## C2/m β-Ga2O3 with 4.17% Pb-for-Ga substitution (1.6×10²¹ dopants per cm³), neutral dopants periodically arranged on Cs sites with 6-fold oxygen coordination, undoped lattice constants from r2SCAN, SOC omitted
LAK on r2SCAN geometries results
remark: not checked against measurements; another form is close in energy, and other methods may prefer it
calculated mean energy of the minority-spin Pb s level in the gap (above the valence band edge): 3.15 eV
calculated bottom of the minority-spin Pb s level in the gap (above the valence band edge): 2.77 eV
calculated top of the minority-spin Pb s level in the gap (above the valence band edge): 3.27 eV
filling of the minority-spin Pb s level in the gap: 0.0 %
share on Pb of the minority-spin Pb s level in the gap: 38 %